DFT results

Compound	System	Method	Remark	Initial-state ΔBE(O 1s) vs. the O mean in the defect-free film [eV]	O 1s binding energy shift in the initial-state approximation, relative to the same atom without the defect [eV]
amorphous ternary oxide containing indium and zinc in a mole ratio of 2 to 1	O atom (bonded to 3 In and 1 Zn; 3.70 Å from the defect) at interstitial H (charge +1; as a hydroxyl; nearest metals Zn at 2.4 Å, In at 2.5 Å, In at 2.6 Å, In at 2.7 Å and Zn at 2.8 Å)	r2SCAN	not checked against measurements; a learned potential made the glass; without the cell's charged background, about 0.2 eV higher per unit of positive charge; with the core hole its sign may differ	-0.21	0.32
amorphous Ga-Zn oxide (Ga:Zn = 1:5)	O atom (bonded to 4 Zn; 3.72 Å from the defect) (the lower in shift of 2 such) at an O vacancy (charge +2; the missing O was bonded to 2 Ga and 1 Zn; nearest metals Ga at 2.1 Å, Zn at 2.6 Å, Zn at 3.0 Å, Ga at 3.3 Å and Zn at 3.4 Å)	r2SCAN	not checked against measurements; a learned potential made the glass; without the cell's charged background, about 0.2 eV higher per unit of positive charge; with the core hole its sign may differ	-0.18	0.02
amorphous phase of In-Ga-Zn-O with 2:1:3 cation stoichiometry	O atom (bonded to 2 In and 1 Zn; 3.26 Å from the defect) at an O vacancy (charge 0; the missing O was bonded to 3 In; nearest metals In at 1.9 Å, In at 2.0 Å, In at 2.6 Å, Ga at 2.7 Å and Ga at 3.2 Å)	r2SCAN	not checked against measurements; a learned potential made the glass; with the core hole its sign may differ	-0.12	0.10